{"formula": "monoclinic HfO2(-111), OH-terminated with 2.3 terminal and 2.3 bridging groups per nm², where Cl substitutes for OH at 0.8 per nm²", "case": "recoil ejection of Hf from the surface, Hf launched straight out along the surface normal, 6×Hf-O + 1×Hf-Cl bonds, 1.91 Å under the highest atom, A = 1.31 nm², T = 0 K", "xc": "DFT-r2SCAN", "mean hafnium-oxygen bond length to the surface before the kick [Å]": 2.13, "Hf–Cl bond length to the surface before the recoil [Å]": 3.25, "Bader partial charge on the recoil hafnium atom before it is kicked [e]": 2.64, "mean Bader charge ⟨q_Cl⟩ of its bonding partners before the recoil [e]": -0.74, "mean Bader charge ⟨q_O⟩ of its bonding partners before the recoil [e]": -1.31}